{"compound": "tetragonal LaMgNiSi2", "space_group": "I-4m2", "method": "DFT-r2SCAN", "average net Bader charge per La atom [e]": 1.44, "average net Bader charge per Mg atom [e]": 1.56, "average net Bader charge per Ni atom [e]": -0.55, "average net Bader charge per Si atom [e]": -1.23}
{"compound": "monoclinic C7H5BF2O3", "space_group": "P21/c", "method": "r2SCAN+rVV10", "average net Bader charge per C atom [e]": 0.22, "average net Bader charge per H atom [e]": 0.32, "average net Bader charge per B atom [e]": 2.31, "average net Bader charge per O atom [e]": -1.36, "average net Bader charge per F atom [e]": -0.68}
{"compound": "tetragonal EuHI", "space_group": "P4/nmm", "method": "r2SCAN+rVV10", "average net Bader charge per Eu atom [e]": 1.44, "average net Bader charge per H atom [e]": -0.71, "average net Bader charge per I atom [e]": -0.73}
{"compound": "orthorhombic Hg5O4Cl2", "space_group": "Ibam", "method": "DFT-r2SCAN", "average net Bader charge per Hg atom [e]": 1.00, "average net Bader charge per O atom [e]": -0.93, "average net Bader charge per Cl atom [e]": -0.64}
{"compound": "Zr2Pd3Al", "space_group": "P63/mmc", "method": "DFT-r2SCAN", "average net Bader charge per Zr atom [e]": 1.40, "average net Bader charge per Pd atom [e]": -1.39, "average net Bader charge per Al atom [e]": 1.35}
{"compound": "Fe3IrPt6", "space_group": "P21/m", "method": "DFT-r2SCAN", "average net Bader charge per Fe atom [e]": 0.89, "average net Bader charge per Ir atom [e]": -0.05, "average net Bader charge per Pt atom [e]": -0.44}
{"compound": "tetragonal BaEuAg2Se2F2", "space_group": "P4mm", "method": "DFT-r2SCAN", "average net Bader charge per Ag atom [e]": 0.23, "average net Bader charge per Ba atom [e]": 1.57, "average net Bader charge per Eu atom [e]": 1.63, "average net Bader charge per Se atom [e]": -0.98, "average net Bader charge per F atom [e]": -0.85}
{"compound": "monoclinic C10H8Br2CdN2", "space_group": "C2/c", "method": "r2SCAN+rVV10", "average net Bader charge per N atom [e]": -1.33, "average net Bader charge per H atom [e]": 0.09, "average net Bader charge per Cd atom [e]": 1.15, "average net Bader charge per C atom [e]": 0.20, "average net Bader charge per Br atom [e]": -0.63}
{"compound": "monoclinic Li2Ba3I8", "space_group": "C2/m", "method": "r2SCAN+rVV10", "average net Bader charge per Li atom [e]": 0.90, "average net Bader charge per Ba atom [e]": 1.52, "average net Bader charge per I atom [e]": -0.79}
{"compound": "monoclinic CaLa2HfP4", "space_group": "P2/m", "method": "DFT-r2SCAN", "average net Bader charge per Ca atom [e]": 1.41, "average net Bader charge per La atom [e]": 1.67, "average net Bader charge per Hf atom [e]": 1.97, "average net Bader charge per P atom [e]": -1.68}
{"compound": "monoclinic (NH4)2Cu3(PO3F)4", "space_group": "P21/c", "method": "r2SCAN+U+rVV10", "average net Bader charge per N atom [e]": -1.19, "average net Bader charge per H atom [e]": 0.51, "average net Bader charge per Cu atom [e]": 1.34, "average net Bader charge per P atom [e]": 3.88, "average net Bader charge per O atom [e]": -1.49, "average net Bader charge per F atom [e]": -0.84}
{"compound": "tetragonal Mg4NiPt15", "space_group": "P4/mmm", "method": "DFT-r2SCAN", "average net Bader charge per Mg atom [e]": 1.66, "average net Bader charge per Ni atom [e]": 0.54, "average net Bader charge per Pt atom [e]": -0.48}